Crystal; Symmetry; experimental value; Method; Remark; Result
AlBi₄Sr₄; P4₂/nmc, no. 137; -; r2SCAN+rVV10; -; average interband ε₂ between 800 and 2500 nm 6.9
cryolite-type Na3CuF6; P21/c; -; r2SCAN shifted to the HSE06 gap; -; "lowest photon energy with direct absorption coefficient α_dir ≥ 1 μm⁻¹ 4.49 eV; theoretical excess of the optical onset over the energy gap 0.23 eV; lowest photon energy with direct absorption coefficient α_dir ≥ 10 μm⁻¹ 4.59 eV; absorption coefficient at 589 nm from direct transitions 0.00 per μm; theoretical maximum power conversion efficiency of a 0.5 μm thick solar cell from direct absorption 0.0 %"
AlGa₂Pd₄Sr; R-3m, no. 166; -; r2SCAN; -; "palladium 4d occupation number per atom 9.4; mean energy of the filled palladium 4d states measured from the Fermi level -3.55 eV; gallium 4s occupation number per atom 1.2; mean energy of the filled gallium 4s states measured from the Fermi level -6.82 eV; gallium 4p occupation number per atom 2.3; mean energy of the filled gallium 4p states measured from the Fermi level -3.13 eV"
BiInS₃; Pnma, no. 62; -; r2SCAN+rVV10 shifted to the HSE06 gap; -; "n_a(589 nm) 3.18; n_b(589 nm) 3.31; refractive index along the c axis at 589 nm 3.43"
La₆MnTe₂; P-62m, no. 189; -; r2SCAN+rVV10; -; "μ_0M_s 0.015 T; Fermi-level spin polarization -3 %"
Co₂Fe₃; P4/mmm, no. 123; Co0.4Fe0.6 (alloy): saturation magnetisation 2.43 T (film, electrodeposited with boron reducer, annealed at 200 C); r2SCAN; -; "μ_0M_s 2.47 T; Fermi-level spin polarization -21 %"
Ta₃WZr₂; R-3m, no. 166; -; r2SCAN; -; "abs(C_Q) for Ta 631 MHz; max. NQR freq. (Ta) 133 MHz; EFG V_zz (W) 18.5 ×10²¹ V/m²; asymmetry parameter of the electric field gradient at W 0.00"
CsMgNpTe₃; Cmcm, no. 63; -; r2SCAN+rVV10; -; heat of formation -1.32 eV atom⁻¹
NSc₂Te; R-3m, no. 166; -; r2SCAN; -; "partial DOS of Sc 3d states at E_F per eV and Sc atom 1.04; partial DOS of N 2p states at E_F per eV and N atom 0.078; partial DOS of Te 5s states at E_F per eV and Te atom 0.011; partial DOS of Te 5p states at E_F per eV and Te atom 0.21"
LiNiN; Pmc21; -; r2SCAN; -; bulk modulus B 66 GPa
Ni2Pd3Pt2; C2/m; -; r2SCAN; -; net spin moment 0.54 μB/atom
AcCsMo₂O₈; P-3m1, no. 164; -; r2SCAN; -; "hole eff. mass (ab plane) 6.3 m_e; hole effective mass along the c axis 17 m_e"
Li₄O₅Ta; I4/m, no. 87; -; r2SCAN; -; "volume-normalised absorption cross-section of a small spherical particle in water over 400–700 nm 4.5 μm²/μm³; volume-normalised absorption cross-section of a small spherical particle in water over 700–1350 nm 19 μm²/μm³"
Ba₄I₄Sn; C2/m, no. 12; -; r2SCAN+rVV10; -; "electron effective mass along b 0.27 m_e; electron effective mass along an axis tilted 2 degrees from [10−1] 0.42 m_e; electron effective mass m_e* at 23° from the (001) normal 1.2 m_e"
RbLi2ScSb2; P-3m1; -; r2SCAN+rVV10; -; "hole eff. mass (ab plane) 1.4 m_e; hole effective mass along the c axis 0.19 m_e"
Ca2Al3; Fdd2; -; r2SCAN; -; "partial DOS of Ca 3d states at E_F per eV and Ca atom 0.41; partial DOS of Al 3p states at E_F per eV and Al atom 0.40"
LaMgPt2; R-3m; -; r2SCAN; metallic, and in good metals electrons carry most of the heat; "B/G 2.62; v_l 3.65 km/s; S-wave velocity V_S 1.83 km/s; Debye sound velocity v_D 2.06 km/s; Debye temp. 220 K; minimum phonon thermal conductivity 0.53 W/m·K"
Be₂₂W; Fd-3m, no. 227; -; r2SCAN; -; "lightness (L*) 81; a* value -2; b* value 7; C* 8"
Au(H₅O₂)(NO₃)₄·H₂O; C2/c, no. 15; -; r2SCAN+rVV10; -; "density of states effective mass for electrons 25 m_e; conduction band effective density of states N_c at room temperature 3.2e+21 cm⁻³; ΔE to next CB 0.00 eV; hole eff. mass 25 m_e; valence-band density-of-states effective mass 12 m_e; effective valence band density of states (300 K) 1.1e+21 cm⁻³"
Ba₂CuIn₃Pt₄; P-4m2, no. 115; -; r2SCAN; -; "real dielectric function ε_1(633 nm) -5.5; Im(ε) at 633 nm 12"
Ag₂Mg₂Zr₃; Cmmm, no. 65; -; r2SCAN; -; "volume-normalised absorption cross-section of a small spherical particle in water over 400–700 nm 15 μm²/μm³; volume-normalised absorption cross-section of a small spherical particle in water over 700–1350 nm 3.6 μm²/μm³"
Ac₂Rb₃S₆U; C2/m, no. 12; -; r2SCAN+rVV10; -; m(U) 2.67 Bohr magnetons
GaPt₂Se₃; P-3m1, no. 164; -; r2SCAN+rVV10; -; "EFG V_zz (Ga) -1.19 ×10²¹ V/m²; asymmetry parameter of the electric field gradient at Ga 0.00; abs(C_Q) for Ga 4.93 MHz; max. NQR freq. (Ga) 2.46 MHz; EFG V_zz (Se) -6.49 ×10²¹ V/m²; asymmetry parameter of the electric field gradient at Se 0.42"
Ca₂Ge₃Zn₅; Ibam, no. 72; -; r2SCAN; -; "plasma frequency 3.27 eV; rms band velocity at the Fermi level 6.75 ×10⁵ m/s; resistivity–mean free path product (ρλ) 33.3 ×10⁻¹⁶ Ω m²; smallest principal plasma frequency 1.84 eV; maximum Drude plasma frequency 4.14 eV; electrical resistivity times electron mean free path (ρ·λ) for transport along the best axis 21.4 ×10⁻¹⁶ Ω m²"